First-principles data

An O atom (bonded to 2 Ga and 1 Zn; to 1 In, 2 Ga and 1 Zn without the defect; 3.92 Å from the defect) at an O vacancy with one H 2.7 Å away (charge -1; as H on metal; the missing O was bonded to 2 In and 1 Zn; the metals nearest to the vacant site are Zn at 1.7 Å, In at 1.7 Å, In at 2.3 Å, Zn at 3.2 Å and In at 3.3 Å) in low-density a-InGaZnO<sub>4</sub> model with ρ = 5.53 g·cm⁻³ was studied in r2SCAN meta-GGA (remark: such values missed their lab check; a learned potential made the glass; metals trap two of the electrons, and in HSE06 such forms are almost never as stable as charge +1; the sign means little, as η is near 1), where its NQCC C_Q for ¹⁷O equals 2.63 MHz and its quadrupolar asymmetry parameter η<sub>Q</sub> equals 0.94.

Mo((CH<sub>3</sub>)<sub>3</sub>CN)2Cl<sub>2</sub>* → Mo((CH<sub>3</sub>)<sub>3</sub>CN)Cl<sub>2</sub>* + (CH<sub>3</sub>)<sub>3</sub>CN* over Mo(110) at 11.4 preadsorbed Si per nm² (1.75 nm² cell) was studied in harmonic transition-state theory on rev-vdW-DF2 (remark: this method missed its lab check on clean surfaces' barriers; the surface itself rearranges; an adsorbed state may be short-lived; the barrier may be too high, as the path starts above the reactants' lowest state; may be too fast, as any rise to the separated fragments isn't counted), where its log10 of the rate constant of the forward reaction in s⁻¹ at 200 °C equals 3.6, its log10 of the rate constant of the forward reaction in s⁻¹ at 300 °C equals 5.2 and its log10 of the rate constant of the forward reaction in s⁻¹ at 400 °C equals 6.3.

Within r2SCAN+rVV10, an O vacancy near the a-Al<sub>2</sub>O<sub>3</sub>/monolayer-WSe<sub>2</sub> interface (1.7 Å into the amorphous Al2O3 from interface 1, total charge 0, reaction: the O vacancy + H2 → 2 H on its cations) (remark: one path at one site in one model; may include a change elsewhere in the stack; only H's modes are counted; not checked against measurements) is found to have a zero-point vibrational energy (ZPVE) correction to the forward barrier height, with H of -0.066 eV, a ZPE correction to the forward barrier (D) of -0.047 eV, a zero-point energy correction to the reverse barrier for hydrogen of -0.106 eV, a ΔZPE of the reverse barrier with deuterium of -0.075 eV, a zero-point energy of the products minus that of the reactants, with hydrogen of 0.040 eV and a zero-point energy correction to the reaction energy, with deuterium of 0.029 eV.

Within HSE06//r2SCAN+rVV10, the reaction O(surface) + F2(g) → 2 F(surface) + 1/2 O2(g) on initially bare tetragonal SrTiO3(001), TiO2-ended, after replacing 2.5 O per nm² by 2 F each (1.21 nm² cell) (remark: not checked against measurements) is found to have a ΔE<sub>r</sub> averaged over coverage from 0 to this value of -5.58 eV.

CH<sub>3</sub>CH<sub>2</sub>OH* → CH<sub>2</sub>CH<sub>2</sub>OH* + H* on Ir(111) with 2.5 Me-amd per nm² (1.61 nm² cell, Me-amd: N,N'-dimethylacetamidinate) was studied in optB88-vdW//rev-vdW-DF2 (remark: not checked against measurements), where its reaction energy at infinite separation of the adsorbed species equals 0.28 eV.

Within ωB97X-V, the transition state of the gas-phase ligand exchange Ru(acac)2(CO)2 + BH3 → RuH(acac)(CO)2 + BH2OC(CH3)(CHC(CH3)(O)) (singlet path, step 1 of 2; acac: acetylacetonate) is found to have a Ru–O distance (bond broken in the reaction) of 2.12 angstrom, a Mayer bond index of the Ru-O bond that the reaction cleaves of 0.52, a B–H distance (bond broken in the reaction) of 1.24 angstrom, a Mayer bond index of the B-H bond that the reaction cleaves of 0.80, a d(Ru–H) for the bond formed by the reaction of 2.24 angstrom and a Mayer bond index of the Ru-H bond that the reaction creates of 0.15.

Within r2SCAN+rVV10, a Si dangling bond back-bonded to three Si atoms near the Al<sub>2</sub>O<sub>3</sub>/Si(001) interface (0.5 Å into the Si from interface 2, the lower (001) face of Si against Al2O3, total charge 0, reaction: among the atoms of Si• + HCl, a step that breaks O-H) (remark: one path at one site in one model; a more direct path may be much lower; more than one step, with one saddle converged; the path dips below its end; not checked against measurements) is found to have a back-reaction barrier, E<sub>b</sub>,rev of 0.37 eV.

Within r2SCAN on r2SCAN+rVV10 geometries, a substrate-free TiO<sub>2</sub> film (tetragonal rutile, P42/mnm) with (110) orientation and 6 layers of cations (2×1 cell, bare, doped with 2 In for Ti and 1 O vacancy per 38 Å² cell, dopants in the outermost cation layer) (remark: not checked against measurements) is found to have a solution energy (taking up bixbyite In2O3 and giving off rutile TiO2) of 0.892 eV per In and a change in the vacuum level difference across the slab relative to the undoped slab (surface closer to the dopants minus surface farther away) of -0.47 eV.

the gas-phase protolysis Nb((CH3)3CN)(N(CH3)2)3 + H2O2 → Nb((CH3)3CN)(N(CH3)2)2(OOH) + HN(CH3)2 was studied in PBE0-D3(BJ)//ωB97X-D3(BJ) (remark: the same calculation in ωB97M-V missed its lab check on activation energies; part of the path wasn't followed, so the barrier may be higher), where its enthalpy of the singlet transition state relative to the separated reactants at 298 K equals -37.3 kJ/mol.

Within r2SCAN meta-GGA, the B<sub>Ga</sub>–Mn<sub>Ga</sub> pair in GaN (charge -1, C1 symmetry, atom: the defect's B, with 4 N as neighbours) is found to have a single-atom spring constant k<sub>max</sub> along the stiffest direction with all other atoms clamped of 19.5 eV/Å², a middle eigenvalue of the on-site force-constant matrix with all other atoms held fixed of 14.6 eV/Å² and a lowest eigenvalue of the single-atom Hessian (all other atoms frozen) of 13.7 eV/Å².

Within DD-PBE0 on HSE06 geometries, the point defect S<sub>Si</sub> in 4H-CSi (P6<sub>3</sub>mc) (4H polytype, charge -1, spin 1/2, on the quasi-cubic site of Si, about Cs symmetry, nucleus: C with 4 Si at 1.88 to 1.92 Å, 3.14 Å from the atom with the most spin) is found to have a carbon-13 contact hyperfine coupling of 43.8 MHz, an anisotropic ¹³C HFC A<sub>aniso</sub> (A∥ = A<sub>iso</sub> + 2A_aniso) of 0.90 MHz and a net unpaired spin inside the atomic Voronoi polyhedron of 0.013 electrons.

The etch step (*O)3SiF + HF(g) + H2O(g) → (*O)2SiF2 + *OH + H2O(g) (HF breaking the Si-O back bond, with H2O as the proton's relay) on amorphous SiO2 with 1.4 free OH per nm² (at the Si that starts bonded to F at 1.58, O at 1.63, O at 1.63 and O at 1.65 Å, whose 1.65 Å bond breaks, 1.45 nm² cell) was studied in RPBE//r2SCAN+rVV10 (remark: r2SCAN+rVV10 missed its lab check on barriers; a barrierless path may exist; a lower path may exist; one patch of a glass that a learned potential made; one site of one small amorphous model; other bonds change too; the saddle covers only part of the step; the surface is metastable, as it has a lower form), where its forward barrier from the adsorbed state equals 1.24 eV, its transition-state energy minus the sum of the isolated reactant energies equals 0.84 eV and its E(TS) − E(adsorbed products) equals 2.58 eV.

Within HSE06 hybrid DFT, Ca on Hf's site next to Si on Hf's site in monoclinic HfO2 (P21/c) (in its lowest form at each charge) (remark: not checked against measurements) is found to have a V<sub>rel</sub> (q = -2, E<sub>F</sub> = VBM) of 8.7 Å^3, a V<sub>rel</sub> (q = -2, E<sub>F</sub> = CBM) of 8.6 Å^3, a gradient of formation energy against tensile biaxial strain, (001) plane, charge -2, p-type limit (E<sub>F</sub> at VBM) of -137 meV/% and a dE^f/dε under [100] uniaxial tension, charge state -2, E<sub>F</sub> = E<sub>V</sub> of -184 meV/%.

Within HSE06 on r2SCAN geometries, an In atom (with a share of the trapped electrons; neighbours O at 2.12, 2.16, 2.19, 2.34 and 2.38 Å; nearest metal In at 2.77 Å; 2.69 Å from the defect) at interstitial H (charge -1; as a hydroxyl; nearest metals Ga at 2.5 Å, In at 2.5 Å, In at 2.7 Å, In at 2.7 Å and In at 2.8 Å) in a-InGaO (In:Ga = 1:1) (remark: such values missed their lab check, which had only other elements; a learned potential made the glass; it may ionize in a larger cell; metals trap two of the electrons, and in HSE06 such forms are almost never as stable as charge +1; includes a lasting rearrangement of the glass) is found to have a ¹¹⁵In NMR quadrupolar coupling parameter C_Q of -268 MHz and a quadrupolar asymmetry parameter η<sub>Q</sub> of 0.46.

Within r2SCAN meta-GGA, Sb_i in amorphous Ta<sub>40</sub>W<sub>35</sub>Si<sub>25</sub> (relaxed from the largest voids, mean over sites) (remark: not checked against measurements; a learned potential made the glass; an estimate, as the glass settled further at some sites) is found to have a solution energy with respect to elemental bulk Sb of 1.84 eV.

The point defect Ni<sub>C</sub> in C (Fd-3m) (charge -2, spin 1, about C3v symmetry, nucleus: Ni with 4 C at 1.77 to 1.78 Å, part of the defect and with the most spin) was studied in PBEsol on HSE06 geometries (remark: transition-metal guests' couplings missed their lab check; much of the isotropic part may be the PAW potential's error; the orbital term is left out, and may be large), where its A<sub>iso</sub>(⁶¹Ni) equals 13.3 MHz.

the pre-reactive complex for gas-phase ligand exchange between Hf(CH<sub>3</sub>O)<sub>2</sub>(CH<sub>3</sub>)<sub>2</sub> and Al(CH<sub>3</sub>)<sub>3</sub> to form Hf(CH<sub>3</sub>O)(CH<sub>3</sub>)<sub>3</sub> and Al(CH<sub>3</sub>O)(CH<sub>3</sub>)<sub>2</sub> (singlet) was studied in PBE0-D3(BJ)//ωB97X-D3(BJ) (remark: not checked against measurements), where its enthalpy minus the summed enthalpies of the isolated reactants, all at 298 K equals -80.2 kJ/mol.

substitutional indium (In_Al) near the interface in an amorphous Al<sub>2</sub>O<sub>3</sub>-on-InGaZnO<sub>4</sub> stack, both layers amorphous (1.4 Å into the amorphous Al2O3 from interface 2, at a site bonded to 4 O, Fermi level at the VBM of amorphous InGaZnO4, against tetragonal In and fcc Al) was studied in HSE06 hybrid DFT (remark: one site in one model; a hybrid's energy for a metal is a doubtful reference; not checked against measurements), where its ΔH<sub>f</sub> (q = 0) equals 4.46 eV.

Ta on Mg's site in MgAl2O4 spinel (Fd-3m) (with the pure elements as reservoirs) was studied in rev-vdW-DF2 with HSE06 band edges (remark: an unsure finite-size correction; not checked against measurements), where its ΔH<sub>f</sub> (E<sub>F</sub> = E<sub>VBM</sub> + E<sub>g</sub>/2) equals 3.54 eV and its q minimizing the formation energy E<sub>f</sub>(q) at E<sub>F</sub> = E<sub>g</sub>/2 above the VBM equals 3 e.

The C<sub>Al</sub>–Ge<sub>Al</sub> pair in α-Al<sub>2</sub>O<sub>3</sub> (charge 0, atom: Al with 6 O at 1.86 to 2.19 Å and 1 C at 2.10 Å, 2.1 Å from the defect) was studied in HSE06 ΔSCF on r2SCAN geometries (remark: such values missed their lab check, which had only other elements), where its Al 2p core-level shift relative to the perfect crystal equals -0.13 eV.

interstitial hydrogen near the GeO<sub>2</sub>/Ge(111) heterointerface (2.2 Å into the amorphous GeO2 from interface 1, bonded to 1 O at charge +1, bonded to 1 O at charge -1) was studied in HSE06 hybrid DFT (remark: one site in one model; the H stays a proton, with its electrons on the stack's own atoms; this method missed its lab check), where its effective correlation energy U_eff at charge state 0 equals -0.28 eV.

Within RPBE//r2SCAN+rVV10, the etch step (*Ge)(*Si)Ge(OH)2 + H2O(g) → (*Si)Ge(OH)3 + *GeH (H2O breaking the Ge-Ge back bond; once the site has reacted with 1 H2O) on Si<sub>0.5</sub>Ge<sub>0.5</sub>(100)-(2×1):H (one H per dimer atom) (at the Ge that starts bonded to O at 1.79, O at 1.80, Si at 2.40 and Ge at 2.44 Å, whose 2.44 Å bond breaks, 1.22 nm² cell) (remark: r2SCAN+rVV10 missed its lab check on barriers; one random arrangement of the alloy) is found to have a forward barrier from the adsorbed state of 1.74 eV, a transition-state energy minus the sum of the isolated reactant energies of 1.55 eV and a back-reaction barrier of 0.77 eV.

Ca-doped antipolar orthorhombic Pbca Hf<sub>0.5</sub>Zr<sub>0.5</sub>O<sub>2</sub> with 6.25% Ca on the cation sites and 3.12% charge-compensating O vacancies on the O sites (clamped to the polar phase's (111) plane at 0% biaxial strain, in its own lowest orientation, one quasi-random Hf15Zr15Ca2O62 cell) was studied in HSE06 on r2SCAN+rVV10 geometries (remark: not checked against measurements), where its shift of the highest occupied level from its position in the polar Pca2_1 film, using anion alignment equals -0.12 eV and its CBO with respect to the polar Pca21 film, aligned at the anions equals 0.08 eV.

Within r2SCAN meta-GGA, a vacancy of Te in ZnTe (F-43m) (net spin 0 μB at charge +2 and 1 μB at charge +1) (remark: one charge is never the lowest (negative U); one vibration describes it poorly; such values missed their lab check) is found to have a S<sub>HR</sub> in charge state +2, from the geometry of charge state +1 of 93, an effective phonon energy ħΩ in charge state +2, along the +2/+1 configuration coordinate of 10 meV, a S<sub>HR</sub> in charge state +1, from the geometry of charge state +2 of 55, an effective phonon energy ħΩ in charge state +1, along the +2/+1 configuration coordinate of 10 meV and an emission FWHM at 0 K for hole capture in charge state +1 of 0.22 eV.

Within PBE0-D3(BJ)//ωB97X-D3(BJ), the gas-phase conversion of TaBr<sub>2</sub>F<sub>3</sub> to TaBrF<sub>4</sub> via protonolysis by HF with release of HBr (remark: the same calculation in ωB97M-V missed its lab check on activation energies) is found to have an enthalpy of the singlet transition state relative to the separated reactants at 298 K of -12.9 kJ/mol.

An N atom (in C2H6N; bonded to 2 C, and to Ge of the surface) of the adsorbed product of the step Sn(NMe2)4 → Sn(NMe2)3* + NMe2* on pristine p(2×2)-reconstructed Ge(100) with buckled dimers (coverage 0.78 per nm²) was studied in r2SCAN ΔSCF on r2SCAN+rVV10 geometries (remark: its lab check passed, but had no case like this; the product may have lower forms), where its N 1s binding energy (referenced to the vacuum level of the adsorbate-free surface, calibrated to one measured line) equals 402.66 eV.

Within PBEsol on rescaled r2SCAN geometries, diffusion of interstitial F in Si<sub>2</sub>W (I4/mmm) (remark: not checked against measurements) is found to have a 3D migration energy barrier E<sub>m</sub> without zero-point correction of 0.48 eV and an activation energy for three-dimensional migration including r2SCAN zero-point energy of 0.46 eV.

Within r2SCAN ΔSCF on HSE06 geometries, a Si atom (bonded to 4 O at 1.57 to 1.73 Å; 2.1 Å from the defect's centre; 1.6 Å into the amorphous SiO2 from the interface) at an O vacancy (charge +2; 3.1 Å into the amorphous SiO2 from the interface) in a stack of amorphous Hf0.5Zr0.5O2 on amorphous SiO2 (remark: atoms' shifts narrowly missed their lab check; one small model of the interface; includes a wider rearrangement of the stack; the frozen core made Si's shifts 12% too large in test molecules) is found to have a change in the same atom's Si 2p binding energy on introducing the defect of 0.39 eV.

The Se<sub>Si</sub>–Te<sub>Si</sub> pair in Si (charge +2, atom: Si with 3 Si at 2.34 to 2.35 Å and 1 Se at 2.40 Å, 2.4 Å from the defect) was studied in r2SCAN ΔSCF (remark: such values missed their lab check; one k-point can split like atoms by about 0.3 eV; the frozen core may make Si's shifts 10 to 20% too large), where its Si 2p core-level shift relative to the perfect crystal equals 1.24 eV, its initial-state term of ΔE<sub>B</sub>(Si 2p) (defective minus perfect crystal) equals 1.29 eV and its final-state term of the Si 2p CLS (referenced to the defect-free bulk) equals -0.05 eV.

Within r2SCAN + Kubo-Greenwood on PBEsol geometries, amorphous solid Co<sub>50</sub>Ti<sub>50</sub> (melt-quenched, begun with parallel moments, atoms at rest) (remark: the same calculation in PBEsol missed its lab check on glasses; some moments ended antiparallel, which may not be the lowest order; this functional tends to overestimate metals' moments; a learned potential made the glass) is found to have a residual resistivity of one spin channel alone, spin parallel to the starting moments of 390 μΩ cm and a ρ<sub>0</sub>↓ with ↓ antiparallel to the starting moments of 420 μΩ cm.

Within r2SCAN with a full core hole, an O atom (neighbours Ga at 1.84 Å (which has 5 O), Ga at 1.93 Å (5 O), Ga at 1.94 Å (5 O)) in Ga<sub>2</sub>O<sub>3</sub> with an amorphous structure (defect-free, quenched sample 5, 1 eV broadening, energy scale calibrated to ZnO's measured peak) (remark: such values missed their lab check; a learned potential made the glass) is found to have an onset energy of the oxygen K-edge NEXAFS spectrum at the 0.25 Mb level of 532.32 eV, a centre of gravity of the oxygen K-edge X-ray absorption spectrum over 528–548 eV of 539.37 eV, a photon energy of the 1st of 4 absorption maxima at the oxygen K edge of 534.0 eV, a hν at the 2nd of 4 O K-edge absorption maxima of 536.7 eV, an energy position of peak 3 of 4 in the O K-edge absorption spectrum of 539.7 eV and an E<sub>peak</sub> (O K-edge XAS, peak 4 of 4) of 542.5 eV.

Within HSE06-D3(BJ)//r2SCAN+rVV10, the reaction O-Zr(C5H5)(NMe2)2* + H2O → O-Zr(C5H5)(NMe2)(OH)* + HNMe2 (co-reactant's ligand exchange; following O-H* + ZrCp(NMe2)3 → O-Zr(C5H5)(NMe2)2* + HNMe2; the grafted Zr is bonded to two O and one OH of the surface) on monoclinic ZrO<sub>2</sub>(001) hydroxylated to 7.5 bridging OH/nm² (1.07 nm² cell) is found to have a theoretical energy gap of the unreacted thin slab including surface states of 4.03 eV, a slab HOMO energy vs. vacuum before reaction of -5.85 eV, a lowest unoccupied energy level of the starting slab with respect to vacuum of -1.82 eV, a theoretical E<sub>LUMO</sub> − E<sub>HOMO</sub> of the thin slab in the TS configuration (surface states counted) of 3.85 eV, a theoretical HOMO–LUMO gap of the thin slab after reaction (including surface states, any gaseous by-product removed) of 4.08 eV and an E<sub>HOMO</sub> (slab, vs. vacuum, after reaction, any gas product removed) of -6.46 eV.